Formula  Symmetry  Theory  Result
BiAl2As  I-42d, #122  r2SCAN+rVV10  mean energy of the filled arsenic 4s states measured from the valence band edge -11.28 eV; As 4p electron count per atom (filled states) 3.9; mean energy of the filled arsenic 4p states measured from the valence band edge -3.21 eV
Cr2Tl3RbCl9  P-3m1, #164  r2SCAN+U+rVV10  mean energy of the filled chromium 3d states measured from the valence band edge -3.18 eV; Cl 3p electron count per atom (filled states) 5.5; mean energy of the filled chlorine 3p states measured from the valence band edge -3.64 eV
chalcopyrite copper gallium disulfide  -  DFT (r2SCAN)  mean energy of the filled sulfur 3p states measured from the valence band edge -4.33 eV
epsilon-gallium(II) telluride  -  r2SCAN+rVV10  mean energy of the filled tellurium 5p states measured from the valence band edge -3.16 eV
GdICl2  C2/m, #12  r2SCAN+rVV10  mean energy of the filled chlorine 3p states measured from the valence band edge -2.28 eV
PaCd2Na3S6  C2/m, #12  DFT (r2SCAN)  mean energy of the filled sulfur 3p states measured from the valence band edge -1.66 eV
BaCoCm2S5  I4/mcm, #140  DFT (r2SCAN)  ε_5f − E_VBM (Cm, occupied states) -2.95 eV; S 3p electron count per atom (filled states) 4.8; mean energy of the filled sulfur 3p states measured from the valence band edge -2.70 eV
YCuTe2  P-421m  r2SCAN+rVV10  mean energy of the filled tellurium 5p states measured from the valence band edge -2.76 eV
In2NaCs3Br6  C2/m, #12  r2SCAN+rVV10  mean energy of the filled bromine 4p states measured from the valence band edge -2.03 eV
Rb2Ag2ZrS4  C222  r2SCAN+rVV10  mean energy of the filled sulfur 3p states measured from the valence band edge -2.20 eV
Al4BaTe7  Pmn21, #31  r2SCAN+rVV10  mean energy of the filled tellurium 5p states measured from the valence band edge -2.03 eV
ZrBaSeS2  P4/mmm, #123  r2SCAN+rVV10  mean energy of the filled sulfur 3p states measured from the valence band edge -2.43 eV
Sn7TeBr12  R-3, #148  r2SCAN+rVV10  mean energy of the filled tellurium 5p states measured from the valence band edge -2.30 eV; Br 4p electron count per atom (filled states) 5.3; mean energy of the filled bromine 4p states measured from the valence band edge -2.76 eV
UCa2K3S6  C2/m, #12  r2SCAN+rVV10  mean energy of the filled sulfur 3p states measured from the valence band edge -1.72 eV
BaSr2PbI8  P2/m  r2SCAN+rVV10  mean energy of the filled iodine 5p states measured from the valence band edge -1.23 eV
zero-dimensional perovskite tetracesium lead hexabromide  -  r2SCAN+rVV10  mean energy of the filled bromine 4p states measured from the valence band edge -1.20 eV
AgInTe2  Pna21  r2SCAN+rVV10  mean energy of the filled tellurium 5s states measured from the valence band edge -11.22 eV; Te 5p electron count per atom (filled states) 4.5; mean energy of the filled tellurium 5p states measured from the valence band edge -2.61 eV
NiTlCsI4  P21/m, #11  r2SCAN+U+rVV10  mean energy of the filled nickel 3d states measured from the valence band edge -3.88 eV; I 5p electron count per atom (filled states) 5.5; mean energy of the filled iodine 5p states measured from the valence band edge -1.35 eV
CuTlBr5  C2/c, #15  r2SCAN+U+rVV10  mean energy of the filled bromine 4p states measured from the valence band edge -1.61 eV